Computed values

ordered W0.5Mo0.5Te2 (P-6m2), -1% (0001) biaxial strain by DFT (LDA) => calculated minimum direct band gap 1.083 eV